Computed values

rock-salt LaS (Fm-3m) (at 1.5 GPa) was studied in rSCAN, where its average DOS within approximately ±0.2 eV of the Fermi level equals 0.535 states/eV per atom and its mean magnitude of the group velocity on the Fermi surface equals 7.463 10⁵ m/s.
Within LDA, PtCuSn2 (Pnnm) (-1.5% biaxial strain in the (001) plane) is found to have an average DOS within approximately ±0.2 eV of the Fermi level of 0.394 states/eV per atom.
YNi2Ga2C (I4/mmm) was studied in SCAN, where its average DOS within approximately ±0.2 eV of the Fermi level equals 0.440 states/eV per atom.
Within r²SCAN+rVV10, Pb3Si5 (Pmm2) (+2% biaxial strain in the (001) plane) is found to have an average DOS within approximately ±0.2 eV of the Fermi level of 0.195 states/eV per atom and an average of the two in-plane principal stresses (tension taken as positive) of 1.613 GPa.